Computed values

Compound	System	Method	Remark	ETS relative to the separated reactants [eV]	ETS(inhibited) − ETS(uninhibited), each at its best site [eV]
clean Ru(0001)	reaction TiCl4 → TiCl3* + Cl* at a full inhibitor layer of acetic acid (bound by AcOH → C2H3O2* + ½ H2; 7.6 per nm²), less one molecule per cell,, in-plane cell area 1.57 nm²	optB88-vdW//r2SCAN+rVV10	not checked against measurements; from a constrained structure, not a true saddle; includes a rearrangement of the surface; the top may be a constrained point on the way into the layer	0.13	2.80